Simulation summary

[r2SCAN meta-GGA] Si substituting for Ru at the RuAl(110)/Ti-terminated TiN(111) coincidence interface, A = 1.64 nm² per solute, coincidence lattice of 13:21 surface meshes, azimuthal rotation 11.3°, TiN strained by 1.7% and -1.2% (remark: not checked against measurements; an idealized interface, with no sites tried inside the TiN; the conductor would break within itself first): free-surface segregation energy from a substitutional site in bulk RuAl (negative if bound) (solute on the TiN fracture surface) = -0.30 eV